Task: estimate the r2SCAN+rVV10 result for rocksalt PrBi.
Answer: G 33 GPa and Young's modulus 83 GPa

Task: estimate the DFT (r2SCAN) result for rhombohedral Ca4PtO6 (R-3c).
Answer: G 56 GPa and Young's modulus 145 GPa

Task: estimate the r2SCAN+U result for hexagonal Mg2Ge3O8 (P6_3mc).
Answer: G 79 GPa and Young's modulus 204 GPa

Q: What does DFT (r2SCAN) give for rhombohedral Mn2Ru4GaGe (R-3m)?
A: The G is 131 GPa and the Young's modulus is 331 GPa.

Task: estimate the DFT (r2SCAN) result for monoclinic PrGaTe2 (P2_1/m).
Answer: G 33 GPa and Young's modulus 81 GPa

Task: estimate the DFT-PBEsol result for cubic Tl3O4 (Fd-3m).
Answer: G 26 GPa and Young's modulus 73 GPa

Q: What does DFT (r2SCAN) give for rhombohedral Sc2N (R-3m)?
A: The G is 56 GPa and the Young's modulus is 143 GPa.

Task: estimate the DFT (r2SCAN) result for Nb2Cr2C3 (R-3m).
Answer: G 57 GPa and Young's modulus 155 GPa

Task: estimate the DFT (r2SCAN) result for monoclinic Hf2PtCu (P2_1/m).
Answer: G 55 GPa and Young's modulus 149 GPa

Q: What does r2SCAN+rVV10 give for Sc4SbTe3 (I4/mmm)?
A: The G is 37 GPa and the Young's modulus is 95 GPa.

Task: estimate the DFT (r2SCAN) result for monoclinic KSH (P2_1/m).
Answer: G 7 GPa and Young's modulus 19 GPa

Task: estimate the r2SCAN+rVV10 result for gamma-CsPbI3.
Answer: G 7 GPa and Young's modulus 17 GPa

Task: estimate the DFT (r2SCAN) result for MnGe2 (I4/mcm).
Answer: G 66 GPa and Young's modulus 158 GPa

Q: What does DFT (r2SCAN) give for Y4ZnSi3 (Pmm2)?
A: The G is 60 GPa and the Young's modulus is 146 GPa.

Q: What does DFT (r2SCAN) give for PdAuO2 (C2/m)?
A: The G is 31 GPa and the Young's modulus is 86 GPa.

Task: estimate the r2SCAN+rVV10 result for tetragonal SrHBr (P4/nmm).
Answer: G 24 GPa and Young's modulus 61 GPa

Task: estimate the DFT (LDA) result for orthorhombic MgB4 (Pnma).
Answer: G 118 GPa and Young's modulus 288 GPa

Q: What does r2SCAN+rVV10 give for trigonal In2Sb2Se5 (P-3m1)?
A: The G is 19 GPa and the Young's modulus is 48 GPa.

Q: What does DFT (r2SCAN) give for Ge3Sb4O12 (I-43d)?
A: The G is 37 GPa and the Young's modulus is 84 GPa.

Task: estimate the DFT (r2SCAN) result for orthorhombic Ag2HgSI2 (Cmc2_1).
Answer: G 6 GPa and Young's modulus 17 GPa

Task: estimate the r2SCAN+U+rVV10 result for inverse trirutile Cr2WO6 (P42/mnm).
Answer: G 113 GPa and Young's modulus 292 GPa

Q: What does r2SCAN+U give for orthorhombic Li2NiSiO4 (Pmn2_1)?
A: The G is 52 GPa and the Young's modulus is 133 GPa.

Q: What does DFT (r2SCAN) give for tetragonal Cu2MgGeSe4 (I-4)?
A: The G is 25 GPa and the Young's modulus is 67 GPa.

Task: estimate the DFT (r2SCAN) result for cubic Sc2Ir6B (Fm-3m).
Answer: G 143 GPa and Young's modulus 363 GPa

Task: estimate the DFT (r2SCAN) result for monoclinic La2Y2Rh3 (C2/m).
Answer: G 11 GPa and Young's modulus 31 GPa

Q: What does r2SCAN+rVV10 give for rhombohedral ordered Sn0.2Ge0.8Te0.8Se0.2 (R3m)?
A: The G is 27 GPa and the Young's modulus is 65 GPa.

Q: What does DFT (r2SCAN) give for tetragonal CuBe2GaSe4 (I-4)?
A: The G is 43 GPa and the Young's modulus is 109 GPa.

Q: What does DFT (r2SCAN) give for CuMg2AlSe4 (Pmn21)?
A: The G is 21 GPa and the Young's modulus is 57 GPa.

Q: What does DFT (r2SCAN) give for LaAuAl3 (I4mm)?
A: The G is 54 GPa and the Young's modulus is 135 GPa.

Q: What does DFT (r2SCAN) give for anti-CdI2-type Ti2O?
A: The G is 121 GPa and the Young's modulus is 302 GPa.

Task: estimate the DFT (r2SCAN) result for trigonal ZrGe2O6 (P-31m).
Answer: G 126 GPa and Young's modulus 321 GPa

Q: What does DFT-PBEsol give for orthorhombic Sr2Au3As (Fmmm)?
A: The G is 23 GPa and the Young's modulus is 62 GPa.